First-principles data

orthorhombic PtIr2 (space group No. 71) was studied in HSE06, where its density of states within about 0.2 eV of the Fermi level equals 0.862 states/eV per atom and its mean Fermi velocity equals 5.718 10⁵ m/s. Within GGA-PBEsol, rhombohedral Li2RbP (space group No. 166) (remark: without LO-TO splitting) is found to have a top optical phonon of 459 cm⁻¹. Within HSE06, monoclinic MoB3 (space group No. 12) is found to have a volume of 8 Å³ per atom. tetragonal Ni2RhSc (space group No. 123) was studied in GGA-PBEsol, where its bulk modulus equals 179 GPa. Within revTPSS, monoclinic Pb6S5 (space group No. 12) (remark: doubtful: it includes the strain energy of another functional's geometry) is found to have an energy of formation of -0.4 eV per atom. trigonal Ga2Ni3Mn (space group No. 164) was studied in WC, where its net moment equals 0.7 μB per atom. Within HSE06, Pb4AsSbBr2 (space group P2/m) is found to have an energy of formation of -0.4 eV per atom. K2Li4BiAs (space group Pmm2) was studied in PET-OMat-S (machine-learned potential), where its shear modulus (Hill average) equals 11.88 GPa, its Young's modulus (Hill average) equals 28.84 GPa, its highest zone-centre vibration of the computed cell equals 408.8 cm⁻¹, its energy of mixing from KLi2Bi and KLi2As in the Pmmn structure equals 11.40 meV/atom, its Poisson's ratio (Hill average) equals 0.214 and its longitudinal speed of sound in a polycrystal equals 3.283 km/s.